Calculated properties

r²SCAN run on Sc3Hf2Si3 in P63/mcm finished: calculated VBM–CBM gap = 0.00 eV
HSE06 run on tetragonal Ca3 F2 N2 Sr1 in P-4m2, tetragonal finished: calculated VBM–CBM gap = 2.07 eV